DFT results

| formula | space group | system | functional | result |
|---|---|---|---|---|
| (010) Fe2Ni surface | Immm, No. 71 | 6.8 Å thick film | PBEsol | mean NN distance 2.428 Å; film thickness measured between the outermost atomic centers 5.022 Å; minimum atomic pair distance r_min 2.417 Å |
| ordered HfS1.5Se0.5 | P3m1, No. 156 | neutral S_i, 24-atom supercell, referenced to the pure elements | r²SCAN+D3(BJ) | ΔEf 1.3 eV |
| CaCu5-type LaNi5 | P6/mmm | neutral La vacancy, 36-atom cell | PBEsol | average outward displacement of the defect's nearest neighbors -0.093 Å; max. displacement of host atoms 0.326 Å |
| ordered Ge0.75Si0.25 | P63mc, No. 186 | - | PET-OMat-S (machine-learned potential) | volume per atom 23 Å3/atom |
| ordered W0.5Mo0.5N | Pmm2, No. 25 | Nb_W, 1 in every 8 substituted | optB88-vdW | density of states within about 0.4 eV of the Fermi energy 0.530 states/eV per atom |
| NiTi2 | Fm-3m, No. 225 | neutral Va_Ti, 24 atoms/cell | revTPSS | density of states within about 0.4 eV of the Fermi energy 1.507 states/eV per atom |
| Y3Sc2InN6 | - | slab model of the (010) surface, thickness ≈ 7 Å, indexed as {110} in the underlying tetragonal cell | r2SCAN | calculated lowest direct band-gap energy E_dir 1.185 eV |
| (11-20) ordered Mg0.5Hg0.25Zn0.25Te surface | R3m, No. 160 | 9.1 Å thick film | PBE | CBM depth below vacuum 3.9 eV |